According to GGA-PBEsol, the band of the bend of OH bonded to Si (mixed with the motion of the slab's own bonds; one mode per cell) at the reacting site before the step O-HfCl3* + H2 → O-HfHCl2* + HCl (earlier: HfCl4 binds at O-H and loses Cl as HCl) on α-cristobalite SiO<sub>2</sub>(101) slab bearing 4.9 single silanols (≡Si-OH) per square nanometer of surface (lateral cell size 1.6 nm²) (remark: not checked against measurements; less sure, as it couples to atoms that were held) has an IR intensity per cell from the dynamic dipole normal to the surface of 41 km/mol. According to GGA-PBEsol, the band of the Mo-N stretch of N bonded to two C and Mo (mixed with the skeletal bend at C bonded to three C and N; the lower in wavenumber of 2 such; one mode per cell) at the reacting site after the step N-H* + Mo(NtBu)2(NMe2)2 → N-Mo(NtBu)2(NMe2)* + HNMe2 on β-Si<sub>3</sub>N<sub>4</sub>(0001) surface terminated with 6.0 NH<sub>2</sub> and 6.0 NH per nm² (lateral cell size 1.5 nm²) (remark: not checked against measurements; the product may have lower forms; less sure, as it couples to atoms that were held) has an IR intensity per cell from the dynamic dipole normal to the surface of 0.8 km/mol. At the GGA-PBEsol level, the band of the rock of CH3 bonded to Si (mixed with the antisymmetric Si-C stretch of CH3 bonded to Si; the 2nd highest in wavenumber of 3 such; 2 modes per cell) at the reacting site after the step N-H* + SiMe3(NMe2) → N-SiMe3* + HNMe2 on Si(100)-(2×1) with 0.5 ML NH<sub>2</sub> and 0.5 ML H (one of each on every dimer, NH<sub>2</sub> all on one side of the row) (lateral cell size 1.2 nm²) (remark: not checked against measurements; the product may have lower forms) shows an IR intensity per cell from the dynamic dipole normal to the surface of 5.2 km/mol. According to GGA-PBEsol, the band of the wag of SiH2 bonded to N and O (one mode per cell) at the reacting site before the step O-SiH2(NHtBu)* + H2O → O-SiH2(OH)* + tBuNH2 (earlier: SiH2(NHtBu)2 binds at O-H and loses NHtBu as tBuNH2) on amorphous InGaZnO<sub>4</sub> with 6.9 OH/nm² (lateral cell size 1.2 nm²) (remark: not checked against measurements; one small patch, and a learned potential made the glass) has an IR intensity per cell from the dynamic dipole normal to the surface of 0.5 km/mol. According to GGA-PBEsol, the band of the antisymmetric Mo-O stretch of O bonded to two Hf and Mo (mixed with the symmetric Hf-O stretch of O bonded to two Hf and Mo; the lower in wavenumber of 2 such; one mode per cell) at the reacting site after the step O-H* + O-MoO2Cl* → (O)2MoO2* + HCl (earlier: MoO2Cl2 binds at O-H and loses Cl as HCl) on hydroxylated m-HfO<sub>2</sub>(001) surface at a bridging OH coverage of 7.6 nm⁻² (lateral cell size 1.1 nm²) (remark: not checked against measurements; the product may have lower forms; less sure, as it couples to atoms that were held) has an IR intensity per cell from the dynamic dipole normal to the surface of 7.3 km/mol.